According to r2SCAN+U, a neutral Vac<sub>V</sub> center in triclinic Gd<sub>2</sub>V<sub>2</sub>O<sub>7</sub> (space group #2) has a change in net magnetic moment per vacancy of -5 μB.
At the BEEF-vdW, on RPBE's structures level, the (10-10) surface of NdZnGa (space group P63mc) (slab: large) shows a BEEF-vdW hydrogen adsorption energy E<sub>ads</sub> of -0.50 eV.
At the r2SCANh level, triclinic Mg<sub>16</sub>Sn<sub>8</sub>Ge<sub>8</sub>AsP<sub>31</sub> (space group #1) shows a cell volume per atom of 23.5 Å3/atom.
According to DFT (LDA), L12 Pd3Sn (space group Pm-3m) has a calculated band gap of 0.00 eV.
At the DFT-PBEsol level, the dilute limit of Co doping in monoclinic ordered Ta<sub>2.5</sub>Nb<sub>0.5</sub>C<sub>2</sub> (space group #12) shows a cobalt heat of solution of 1.72 eV, a solution energy of Co at the solubility limit of 1.92 eV and a change in crystal volume on incorporating a single cobalt impurity of -4.4 Å3.
According to DFT-r2SCAN, orthorhombic NbCoB<sub>2</sub> (space group #62) has a density of 7.51 g/cm³, a formation energy ΔE<sub>cp</sub> relative to the most competing phases of 18 meV atom⁻¹, a crystal binding energy relative to isolated atoms of 6.49 eV atom⁻¹ and a density of states at the Fermi level of 0.37 per eV per atom.
According to DFT-r2SCAN, monoclinic Mn<sub>3</sub>O<sub>5</sub>(OH) (space group #8) has a net magnetic moment μ of 0.40 μB/atom.
According to DFT-HSE06, Y2SiO5 (space group C2/c) has a formation energy from the elements of -3.49 eV atom⁻¹.
According to DFT-r2SCAN, orthorhombic MgPd<sub>2</sub>Si (space group #62) has a G of 25 GPa and an E-modulus of 70 GPa.
At the DFT-r2SCAN level, the (211) surface of V2CrRe (space group Fm-3m) shows a γ<sub>surf</sub> of 3.26 J/m².
At the RPBE level, tetragonal Sc<sub>5</sub>Te<sub>4</sub>(110) (space group #87) (remark: on (110), with the saddle 0.54 eV below the gas) shows a DFT-RPBE CO<sub>2</sub> dissociation barrier starting from the gas-phase molecule of 0.00 eV.
According to DFT-r2SCAN, rhombohedral FeCo<sub>6</sub>(11-20) (space group #148) has a WF of 4.39 eV.